DFT results

TaNbVN3 (space group P3m1), +1.5% uniaxial strain along [0001]
functional: PET-OMat-S (machine-learned potential)
strain energy: 4.714 meV per atom
longitudinal stress in uniaxial tension (+) or compression (−): 9.591 GPa

HfWO5 (space group No. 6), -3% biaxial strain in the (010) plane
functional: PBEsol
strain energy: 35.01 meV per atom
avg. in-plane stress (+ = tension): -13.28 GPa

α-LiIO3, -1% biaxial strain in the (0001) plane
functional: MACE-MPA-0+D3(BJ) (machine-learned potential)
strain energy: 1.051 meV per atom
avg. in-plane stress (+ = tension): -1.322 GPa

In3Ga3S2Se4 (space group No. 8), -3% uniaxial strain along [100]
functional: SevenNet-0+D3(BJ) (machine-learned potential)
strain energy: 2.861 meV per atom
longitudinal stress in uniaxial tension (+) or compression (−): -1.214 GPa

TiPt3Si4 (space group No. 6), -1.5% biaxial strain in the (001) plane
functional: PET-MAD-S 1.6 (machine-learned potential)
strain energy: 4.850 meV per atom
avg. in-plane stress (+ = tension): -3.504 GPa

FeNiB2 (space group No. 31), +2% biaxial strain in the (001) plane, other dimensions held
functional: LDA
strain energy: 13.02 meV per atom
avg. in-plane stress (+ = tension): 13.26 GPa

CdHg2Zn2Te5 (space group No. 44), +2.25% uniaxial strain along [100]
functional: PET-OMAD-S+D3(BJ) (machine-learned potential)
strain energy: 1.979 meV per atom
longitudinal stress in uniaxial tension (+) or compression (−): 0.934 GPa

Ga2AlP3 (space group No. 156), +2.4% biaxial strain in the (0001) plane
functional: PBEsol
strain energy: 13.45 meV per atom
avg. in-plane stress (+ = tension): 4.276 GPa

YSc2N3 (space group No. 164), +2% uniaxial strain along [0001], other dimensions held
functional: r²SCAN
strain energy: 6.311 meV per atom
longitudinal stress in uniaxial tension (+) or compression (−): 8.058 GPa

PtSe2, atomically thin sheet, +3% biaxial strain in its plane
functional: PBEsol
strain energy: 19.37 meV per atom
avg. in-plane σ_2D (tension > 0): 2.616 N/m

In2GaAlSbAs3 (space group No. 25), -1% uniaxial strain along [010]
functional: PET-OMAD-S (machine-learned potential)
strain energy: 0.601 meV per atom
longitudinal stress in uniaxial tension (+) or compression (−): -0.710 GPa

Ge5Sn (space group No. 10), +2.4% biaxial strain in the (001) plane
functional: SevenNet-l3i5 (machine-learned potential)
strain energy: 7.498 meV per atom
avg. in-plane stress (+ = tension): 1.903 GPa